{"compound": "CaCu2Al2", "space_group": "P4/nmm, tetragonal", "method": "MS-PBEl", "remark": "doubtful", "density of states within about 0.2 eV of the Fermi level [states/eV per atom]": 0.427}
{"compound": "Sc2Ru3Al", "space_group": "Cmmm", "system": "(100) surface, 6.5 Å film", "method": "r2SCAN+SOC", "remark": "doubtful", "density of states within about 0.2 eV of the Fermi level [states/eV per atom]": 0.932}
{"compound": "ZrTi4Fe5", "space_group": "P4/mmm", "system": "(110) surface, 6.3 Å film", "method": "DFT (PBEsol)", "density of states within about 0.2 eV of the Fermi level [states/eV per atom]": 1.100, "largest spin moment on one atom [μB]": 1.177}
{"compound": "Y6BSe3S2", "space_group": "C2/m, monoclinic", "system": "(010)-oriented surface, 11.7-Å-thick slab", "method": "DFT (PBEsol)", "density of states within about 0.2 eV of the Fermi level [states/eV per atom]": 0.457}
{"compound": "CaPdAgSi2", "space_group": "I-4m2, tetragonal", "system": "(100)-oriented surface, 10.5-Å-thick slab", "method": "HSEsol", "density of states within about 0.2 eV of the Fermi level [states/eV per atom]": 0.407}
{"compound": "Pd7InSb2", "space_group": "I4/mmm, tetragonal", "system": "(100)-oriented surface, 8.0-Å-thick slab", "method": "SOGGA", "density of states within about 0.2 eV of the Fermi level [states/eV per atom]": 0.465}
{"compound": "ordered Ba1.5Ca0.5Mg", "space_group": "P4/mmm, tetragonal", "system": "(101)-oriented surface, 8.2-Å-thick slab", "method": "DFT-LDA", "density of states within about 0.2 eV of the Fermi level [states/eV per atom]": 1.259}
{"compound": "La3In2", "system": "thin film exposing the (010) face, ≈7 Å thick, In → Ga substitution at the outermost In sites", "method": "DFT (PBEsol)", "density of states within about 0.2 eV of the Fermi level [states/eV per atom]": 1.190}
{"compound": "Ta2Nb2Ru", "space_group": "I4/mmm, tetragonal", "system": "(001)-oriented surface, 16.3-Å-thick slab", "method": "MVS", "density of states within about 0.2 eV of the Fermi level [states/eV per atom]": 1.163}
{"compound": "ordered IrIn0.2Ga0.8", "space_group": "P4/mmm, tetragonal", "system": "(110)-oriented surface, 8.5-Å-thick slab", "method": "r2SCAN+SOC", "density of states within about 0.2 eV of the Fermi level [states/eV per atom]": 0.436}
{"compound": "YbIn3", "system": "thin film exposing the (111) face, thickness ≈ 8 Å", "method": "HSE06 hybrid DFT", "remark": "doubtful", "density of states within about 0.2 eV of the Fermi level [states/eV per atom]": 0.476}
{"compound": "Sc2Mo2C3", "space_group": "C2/m, monoclinic", "method": "r2SCAN meta-GGA", "density of states within about 0.2 eV of the Fermi level [states/eV per atom]": 0.346}
{"compound": "Ag4Cu", "space_group": "R-3m, rhombohedral", "method": "DFT-LDA", "density of states within about 0.2 eV of the Fermi level [states/eV per atom]": 0.274}
{"compound": "LaAu2Zn2", "space_group": "I4/mmm, tetragonal", "system": "(100)-oriented surface, 8.2-Å-thick slab", "method": "WC", "density of states within about 0.2 eV of the Fermi level [states/eV per atom]": 0.583}
{"compound": "Sr3Ni3Ga4", "space_group": "R3m", "method": "DFT (PBEsol)", "density of states within about 0.2 eV of the Fermi level [states/eV per atom]": 0.391, "shear modulus (Hill average) [GPa]": 30.86, "Young's modulus (Hill average) [GPa]": 80.04, "elastic constant C11 [GPa]": 110.7, "elastic constant C12 [GPa]": 46.30, "elastic constant C13 [GPa]": 46.43}
{"compound": "Ca3MgIn", "space_group": "Cmcm, orthorhombic", "method": "mBEEF", "density of states within about 0.2 eV of the Fermi level [states/eV per atom]": 0.504}